Cs2Hg2Br2I3Cl [Pm] (-1.6% uniaxial strain along [001]) was studied in evGW0@r2SCAN, where its computed band gap equals 4.19 eV. When Cu3AsSe4 (I-42m) is measured, the band gap is 0.88 eV (298 K). Within PBEsol, Cu3AsSe4 [Pmn21] is found to have a computed band gap of 0.00 eV. Within TASK, ordered SrS0.8Se0.2 [C2/m] is found to have a computed band gap of 3.86 eV. Within PBE0-1/3, orthorhombic CsPbBr3 [Pnma] is found to have a computed band gap of 4.95 eV. NaBa2O6I [Fm-3m] was studied in PBE0@PBE, where its computed band gap equals 4.98 eV. C6H8N3O5Re [P-1] (at 6 GPa) was studied in OFR2, where its computed band gap equals 2.98 eV. FeSbSe [P21/c] (+2.4% biaxial strain in the (001) plane) was studied in OFR2, where its computed band gap equals 0.61 eV. Within evGW0@r2SCAN, MgGaF5 [C2/c] (-3.6% biaxial strain in the (100) plane, other dimensions held) is found to have a computed band gap of 10.92 eV. Within DD-r2SCANH, YGeTaO6 [P312] (-3% biaxial strain in the (0001) plane) is found to have a computed band gap of 6.45 eV. Within HSE06, DyCoGa5 [P4/mmm] is found to have a computed band gap of 0.00 eV. Within PBEsol+DMFT, MgCrO3 [Cmcm] is found to have a computed band gap of 0.00 eV. HfZrTi2S4Se4 [C2/m] (at 3 GPa) was studied in SCAN+rVV10, where its computed band gap equals 0.00 eV. Mn3CoFe6Ni6 [I4mm] was studied in HSE06, where its computed band gap equals 0.00 eV. Within rev-vdW-DF2, NbSi5CGe5 [P3m1] is found to have a computed band gap of 0.00 eV. Within HSE06, ordered Zr0.75Ti0.25Se2 [Cmmm] (+3% uniaxial strain along [010], other dimensions held) is found to have a computed band gap of 0.58 eV. Fe3Sn2 [R-3m] (at 3 GPa) was studied in PBEsol+DMFT, where its computed band gap equals 0.00 eV. Within r²SCAN, URh2Si2 [Fmmm] is found to have a computed band gap of 0.00 eV. Within optB88-vdW, AuCuSb [F-43m] is found to have a computed band gap of 0.00 eV. When unstrained BiOBr (matlockite, P4/nmm) is measured, the band gap is 2.7 eV (approximate value). tetragonal BiOBr [P4/nmm] (-4.5% biaxial strain in the (001) plane, other dimensions held) was studied in GW (G₀W₀@PBE), where its computed band gap equals 3.46 eV. Within HSE06, Ba2LaRuO6 [P-1] is found to have a computed band gap of 2.21 eV. Within PBEsol+D3(BJ), Cd2InSbO6 [R3] is found to have a computed band gap of 0.53 eV. Within PBEsol+DMFT, TiZnMg2 [P4/mmm] is found to have a computed band gap of 0.00 eV. Within PBEsol, Pd2AuAgSn4 [P-3m1] is found to have a computed band gap of 0.00 eV. AlTi2BiO6 [I4mm] was studied in WC, where its computed band gap equals 0.00 eV.